Crystal & Symmetry & Theory & Remark & Energy of mixing from Bi2Sn2O7 and Sb2Sn2O7 in the Fd-3m structure [meV/atom] \\
\hline
rhombohedral Bi3O14SbSn4 & R-3m & SevenNet-0 (machine-learned potential) & doubtful: the cell and its end members may not have kept one structure & -4.153 \\